DFT results

Task: estimate the rev-vdW-DF2 result for antimonselite (antimony selenide) (+4.5% [001]/[010] shear strain).
Answer: harmonic average of the effective mass of holes over crystal directions 0.460 m0, strain energy 3.999 meV/atom and shear stress 1.024 GPa

Task: estimate the PET-OMat-S+D3(BJ) (machine-learned potential) result for In2B2Al3P7 (space group R3m).
Answer: atomic volume 19.1 Å³/atom